Calculated properties

PBEsol run on GePdNi2Si2 in P4mm, no. 99 finished: average DOS within approximately ±0.2 eV of the Fermi level = 0.466 states/eV per atom, Hill-averaged shear modulus GH = 34.51 GPa, isotropic Young's modulus in the Voigt–Reuss–Hill (VRH) scheme = 96.47 GPa, elastic stiffness constant C11 = 204.7 GPa, elastic stiffness constant C12 = 105.9 GPa, elastic stiffness constant C13 = 135.3 GPa
HSE06 run on Y2RhNi in P4/mmm finished: bulk modulus K = 99 GPa
SCAN+rVV10 run on RuGa2 in Fddd, no. 70, biaxial ε∥ = +1.5%, (001) plane finished: total energy per atom referenced to zero strain = 6.663 meV atom⁻¹, average in-plane stress (tensile positive) = 4.449 GPa
EAM (force field) run on Heusler TiCo2Al, uniaxially strained by +2% along [110] (remark: doubtful) finished: cell volume per atom = 14 Å^3/atom
MS-B86bl run on WNi3Zn2 in P4/mmm, no. 123 finished: average DOS within approximately ±0.4 eV of the Fermi level = 0.527 states/eV per atom
PBEsol+D3(BJ) run on Zn5Se2Te3 in I-4m2 finished: cell volume per atom = 25 Å^3/atom
r2SCAN run on Ta3Mo2Co in P4/mmm, no. 123 finished: volumetric mass density = 13.88 g/cc, mean nearest-neighbor separation = 2.727 angstrom, unit-cell edge length a = 3.185 angstrom, lattice parameter c = 9.364 angstrom, mean first-shell distance ⟨R⟩ for the Ta site = 2.878 angstrom
PBEsol run on Pb2CdSnSe4 in R3m, no. 160, uniaxially strained by +0.8% along [0001] finished: cell volume per atom = 26 Å^3/atom
PBEsol run on Cd2ZnS3 in Cmc21 finished: enthalpy of formation = -0.7 eV atom⁻¹
r2SCAN run on BaLaZn4 in P6/mmm, no. 191 (remark: doubtful) finished: phonon resistivity ρph perpendicular to c at T = 300 K = 91.12 μΩ cm, phonon resistivity ρph parallel to c at T = 300 K = 552.4 μΩ cm, electron-phonon mass enhancement parameter λ = 2.619, electronic mean free path at T = 300 K = 1.874 nm
r2SCAN+SOC run on AuPd2Zn in P4/mmm finished: average DOS within approximately ±0.2 eV of the Fermi level = 0.386 states/eV per atom
r2SCAN run on ordered MgSe0.5Te0.5 in R3m, no. 160, biaxial ε∥ = -1.2%, (0001) plane finished: out-of-plane strain ε⊥ for the (0001) orientation = 0.910 %
optB86b-vdW run on ScYO3 in R-3, no. 148, in the unit cell of ScInO3 finished: calculated lowest direct bandgap = 4.705 eV
PBEsol+DMFT run on Ta2WMoN4 in Amm2 finished: largest screened d-shell local moment in the paramagnetic phase = 0.127 Bohr magnetons, largest instantaneous d-shell moment m_inst = 1.688 Bohr magnetons, quasiparticle mass renormalization = 1.063
PET-MAD-S 1.6 (machine-learned potential) run on Ca3Zn2P4 in C2/m, no. 12 finished: bulk modulus K = 62 GPa
r2SCAN run on Li2TiTeO6 in Fm-3m, no. 225 finished: volumetric mass density = 4.269 g/cc, mean nearest-neighbor separation = 2.053 angstrom, unit-cell edge length a = 7.629 angstrom, average distance from the Li site to its 12 nearest neighbors = 2.697 angstrom